{"compound": "Fe5Co(11-20) surface", "space_group": "P-3m1, #164", "system": "d_slab = 5.9 Å", "method": "PBEsol", "net magnetization [μB per atom]": 2.47}
{"compound": "bismuth selenobromide", "system": "Bi_Br× defect in a sheet, 36-site supercell", "method": "PBEsol", "remark": "doubtful", "computed widest band gap in the vicinity of the Fermi level [eV]": 0.540}